{"compound": "delta1-MoN", "method": "AM05", "electronic DOS in a window of about ±0.4 eV centered on the Fermi energy [states/eV per atom]": 0.556}
{"compound": "CaScPt2Al", "space_group": "I-4m2", "system": "neutral Ca-on-Sc antisite, 45-atom cell, from the pure elements", "method": "GGA-PBEsol", "ΔEf [eV]": 1.29}
{"compound": "monoclinic I1 S2 Sb1 Sr1", "space_group": "P2_1/m, No. 11", "system": "(110) surface, 8.4 Å thick layer", "method": "HISS", "remark": "doubtful: it includes the strain energy of another functional's geometry", "surface energy σ [J m⁻²]": 0.12}
{"compound": "grossite (CaAl4O7)", "system": "nickel-on-aluminum substitution (site 2 of 2), 1 out of 16", "method": "r2SCAN meta-GGA", "computed HOMO-LUMO gap [eV]": 1.730}
{"compound": "tetragonal Ga1 Sr1 Y1", "space_group": "P4/nmm, No. 129", "system": "neutral hydrogen interstitial defect, calculated in a cell of 24 atoms", "method": "HSE06 hybrid DFT", "remark": "doubtful: the cells may differ in a second way, such as a distortion that only some of them made, so their differences needn't come from the stated change", "electronic DOS in a window of about ±0.4 eV centered on the Fermi energy [states/eV per atom]": 0.296}
{"compound": "cubic Ir1 P1 Te1", "space_group": "P2_13, No. 198", "system": "(001) surface, 9.0 Å thick layer", "method": "r2SCAN meta-GGA", "computed band gap Eg [eV]": 0.34}
{"compound": "Li3VOF5", "space_group": "P1", "system": "Cr substituting for V, 1 in 4", "method": "HSE06 hybrid DFT", "computed HOMO-LUMO gap [eV]": 2.866, "net spin magnetic moment per cell [μ_B]": 5, "highest spin magnetic moment among all atomic sites [μ_B]": 1.819}
{"compound": "Ge1 Ni1 Y2", "system": "(010)-oriented film, film thickness ~8 Å, plane indexed on the ordered lattice, Pd replacing the outermost Ni atoms", "method": "HSE06 hybrid DFT", "computed band gap Eg [eV]": 0.00}